Calculated properties

According to r²SCAN, RhIr2Te6 [C2/m] has an elastic constant (C44) of 44.8 GPa, an elastic constant (C55) of 66.3 GPa, an elastic constant (C66) of 45.6 GPa, an elastic constant (C15) of -15.8 GPa, an elastic constant (C25) of 3.4 GPa and an elastic constant (C35) of -17.3 GPa.

At the r²SCAN level, Y2Ir3PtAl4 [P-4m2] shows an elastic constant (C11) of 207 GPa, an elastic constant (C12) of 114 GPa, an elastic constant (C13) of 127 GPa, an elastic constant (C33) of 206 GPa, an elastic constant (C44) of 40.8 GPa and an elastic constant (C66) of 59.4 GPa.

At the r2SCAN+rVV10 level, Hg2AsCl2 [C2/m] shows an elastic constant (C11) of 98.3 GPa, an elastic constant (C12) of 32.7 GPa, an elastic constant (C13) of 33.4 GPa, an elastic constant (C22) of 60.9 GPa, an elastic constant (C23) of 43.4 GPa and an elastic constant (C33) of 56.4 GPa.

At the r2SCAN+rVV10 level, InSb2Se [Pm] shows an elastic constant (C11) of 106 GPa, an elastic constant (C12) of 19.6 GPa, an elastic constant (C13) of 18.6 GPa, an elastic constant (C22) of 71.7 GPa, an elastic constant (C23) of 30.0 GPa and an elastic constant (C33) of 52.3 GPa.

According to r2SCAN+rVV10, Tm2Te5 [Cmcm] has an elastic constant (C44) of 19.3 GPa, an elastic constant (C55) of 46.6 GPa and an elastic constant (C66) of 19.0 GPa.

According to r2SCAN+U+rVV10, FeI2 [C2/m] has an elastic constant (C46) of -1.0 GPa.

According to r2SCAN+rVV10, CH2N4 [P1] has an elastic constant (C45) of 12.6 GPa, an elastic constant (C46) of -2.6 GPa and an elastic constant (C56) of -3.8 GPa.

At the r²SCAN level, MgZr2Ti [P4/mmm] shows an elastic constant (C11) of 151 GPa, an elastic constant (C12) of 35.8 GPa, an elastic constant (C13) of 52.2 GPa, an elastic constant (C33) of 106 GPa, an elastic constant (C44) of 52.1 GPa and an elastic constant (C66) of 21.2 GPa.

At the r²SCAN level, ordered SrHf0.25Zr0.75O3 [P-1] shows an elastic constant (C45) of 0.0 GPa, an elastic constant (C46) of 0.1 GPa and an elastic constant (C56) of 0.2 GPa.

According to r²SCAN, Mg3RuO6 [R-3] has an elastic constant (C11) of 250 GPa, an elastic constant (C12) of 102 GPa, an elastic constant (C13) of 100 GPa, an elastic constant (C33) of 192 GPa, an elastic constant (C44) of 62.7 GPa and an elastic constant (C14) of -5.0 GPa.

At the r²SCAN level, Cr2CoC [Pnma] shows an elastic constant (C11) of 330 GPa, an elastic constant (C12) of 121 GPa, an elastic constant (C13) of 120 GPa, an elastic constant (C22) of 319 GPa, an elastic constant (C23) of 63.0 GPa and an elastic constant (C33) of 325 GPa.

At the r²SCAN level, V2Co3Al [Cmmm] shows an elastic constant (C44) of 127 GPa, an elastic constant (C55) of 128 GPa and an elastic constant (C66) of 89.2 GPa.

According to r²SCAN, Ag3Sc3ZrS8 [R-3m] has an elastic constant (C11) of 134 GPa, an elastic constant (C12) of 44.5 GPa, an elastic constant (C13) of 43.9 GPa, an elastic constant (C33) of 80.4 GPa, an elastic constant (C44) of 1.9 GPa and an elastic constant (C14) of -1.7 GPa.

According to r2SCAN+rVV10, C10H12CoNO7P [P-1] has an elastic constant (C45) of -7.7 GPa, an elastic constant (C46) of -0.1 GPa and an elastic constant (C56) of 2.0 GPa.

According to r²SCAN, CoRhGaAl [F-43m] has an elastic constant (C11) of 263 GPa, an elastic constant (C12) of 150 GPa and an elastic constant (C44) of 116 GPa.

According to r²SCAN, ScHf5Si4 [P4/m] has an elastic constant (C11) of 292 GPa, an elastic constant (C12) of 57.9 GPa, an elastic constant (C13) of 90.4 GPa, an elastic constant (C33) of 209 GPa, an elastic constant (C44) of 120 GPa and an elastic constant (C66) of 90.7 GPa.

At the r²SCAN level, Gd-211 (BaGd2CuO5) shows an elastic constant (C11) of 230 GPa, an elastic constant (C12) of 79.9 GPa, an elastic constant (C13) of 88.9 GPa, an elastic constant (C22) of 274 GPa, an elastic constant (C23) of 69.3 GPa and an elastic constant (C33) of 178 GPa.

According to r²SCAN, PtAuIn4 [P4/mmm] has an elastic constant (C11) of 129 GPa, an elastic constant (C12) of 67.0 GPa, an elastic constant (C13) of 72.9 GPa, an elastic constant (C33) of 121 GPa, an elastic constant (C44) of 31.8 GPa and an elastic constant (C66) of 26.0 GPa.

At the r2SCAN+rVV10 level, C13H17BO3 [P-1] shows an elastic constant (C45) of -0.6 GPa, an elastic constant (C46) of 1.2 GPa and an elastic constant (C56) of -0.8 GPa.

According to r²SCAN, Zn2Ge2AsP3 [C2] has an elastic constant (C46) of 0.1 GPa.

According to r²SCAN, CuRuO3F [P-1] has an elastic constant (C44) of 51.0 GPa, an elastic constant (C55) of 40.2 GPa, an elastic constant (C66) of 59.2 GPa, an elastic constant (C14) of -2.5 GPa, an elastic constant (C15) of 2.6 GPa and an elastic constant (C16) of -24.0 GPa.

According to r²SCAN, Rh4Ir2Pd [R-3m] has an elastic constant (C11) of 538 GPa, an elastic constant (C12) of 189 GPa, an elastic constant (C13) of 156 GPa, an elastic constant (C33) of 530 GPa, an elastic constant (C44) of 125 GPa and an elastic constant (C14) of 32.5 GPa.

According to r²SCAN, Zr5Ga6 [Cmmm] has an elastic constant (C11) of 223 GPa, an elastic constant (C12) of 51.7 GPa, an elastic constant (C13) of 102 GPa, an elastic constant (C22) of 272 GPa, an elastic constant (C23) of 68.1 GPa and an elastic constant (C33) of 158 GPa.

According to r2SCAN+U, Sr3Fe2PtO9 [P-3m1] has an elastic constant (C11) of 268 GPa, an elastic constant (C12) of 107 GPa, an elastic constant (C13) of 98.6 GPa, an elastic constant (C33) of 275 GPa, an elastic constant (C44) of 74.8 GPa and an elastic constant (C14) of 12.2 GPa.

At the r2SCAN+rVV10 level, AlH5C6OCl2 [P-1] shows an elastic constant (C45) of -1.1 GPa, an elastic constant (C46) of 0.4 GPa and an elastic constant (C56) of -1.5 GPa.

At the r²SCAN level, RbNaNiAs2 [Cmcm] shows an elastic constant (C44) of 25.7 GPa, an elastic constant (C55) of 21.0 GPa and an elastic constant (C66) of 13.1 GPa.

According to r2SCAN+rVV10, C28H24N2S2 [P-1] has an elastic constant (C45) of 0.3 GPa, an elastic constant (C46) of -0.9 GPa and an elastic constant (C56) of 0.1 GPa.

At the r²SCAN level, Y3Ag2Zn4 [C2/m] shows an elastic constant (C46) of -2.3 GPa.

According to r2SCAN+rVV10, Sr2CaZn2Ge2 [R-3m] has an elastic constant (C11) of 110 GPa, an elastic constant (C12) of 19.1 GPa, an elastic constant (C13) of 13.9 GPa, an elastic constant (C33) of 55.6 GPa, an elastic constant (C44) of 11.9 GPa and an elastic constant (C14) of 2.2 GPa.

At the r2SCAN+rVV10 level, Nb2PS10 [P21212] shows an elastic constant (C44) of 5.9 GPa, an elastic constant (C55) of 12.8 GPa and an elastic constant (C66) of 11.8 GPa.

At the r²SCAN level, Sr2UO5 [P21/c] shows an elastic constant (C46) of -0.5 GPa.

According to r2SCAN+rVV10, C32H36FeN4 [P-1] has an elastic constant (C44) of 4.4 GPa, an elastic constant (C55) of 4.2 GPa, an elastic constant (C66) of 13.0 GPa, an elastic constant (C14) of -3.1 GPa, an elastic constant (C15) of -2.1 GPa and an elastic constant (C16) of 6.1 GPa.